Calculated properties

| Compound | Functional | Remark | Result |
|---|---|---|---|
| crystal of WS2 grown at anion share 0.85 and a temperature of 1100 °C, with niobium doping of 10^20.3 per cm³ | r²SCAN | in holes, at the solubility limit | log10 of the doping limit per cubic centimeter 20.87 |
| ATO framework of SiGeO4 with NH at 1 bridging sites | PBE-D3 | - | bulk modulus B 19.3 GPa; refractive index 1.539; relative static permittivity εr(0) 4.44 |